DFT results

[PET-OMAD-S (machine-learned potential)] ordered Sn0.5Ge0.5Si2C2 [Cm], -2.4% isotropic strain within the (010) plane: strain energy = 17.86 meV atom⁻¹, mean in-plane stress σ∥ (positive = tensile) = -9.264 GPa